First-principles data

compound  symmetry  theory  remark  result
orthorhombic Ni$_{2}$Rh$_{3}$CoAl$_{2}$  Fmmm, no. 69  r2SCAN meta-GGA  doubtful  ΔH$_{f}$ -0.5 eV/atom
Li2Al2Te3Se  C2  SCAN  -  excess enthalpy over a mechanical mixture of I-42d LiAlSe$_{2}$ and I-42d LiAlTe$_{2}$ 8.957 meV atom⁻¹
hexagonal ScNaTe$_{2}$  P6$_{3}$/mmc, no. 194  HSEsol  -  V/N 29 Å3/atom
rhombohedral Mn$_{3}$CrMo$_{2}$  R-3m, no. 166  HSE06 hybrid DFT  -  D(E) averaged from about 0.2 eV below to about 0.2 eV above E$_{F}$ 0.905 states/eV per atom; single-crystal elastic constant C11 409.0 GPa; single-crystal elastic constant C12 239.9 GPa; single-crystal elastic constant C13 266.0 GPa; single-crystal elastic constant C33 442.8 GPa; single-crystal elastic constant C44 62.04 GPa